Q: What does r2SCAN ΔSCF on r2SCAN+rVV10 geometries give for a surface Ir atom (bonded to 9 Ir, and to Cl of the adsorbate; 1.2 Å below the adsorbate-free surface's top heavy atom; one of 2 alike) beside intact adsorbed TaCl5 on Ir(111)-(2×2)-O (θ = 1/4, fcc sites) (surface coverage 0.98 nm⁻²) (remark: its lab check passed, but had no case like this; at best metastable, as a reacted form is lower; a bond of the surface opens)?
A: The Ir 4f7/2 XPS peak position on a Fermi-referenced binding-energy scale calibrated with one measured line is 60.49 eV, the Ir 4f7/2 CLS relative to the substrate component is -0.32 eV, the ΔBE_initial(Ir 4f7/2) vs. substrate peak is -0.37 eV and the final-state (screening) contribution to the Ir 4f7/2 binding energy shift from the substrate line is 0.05 eV.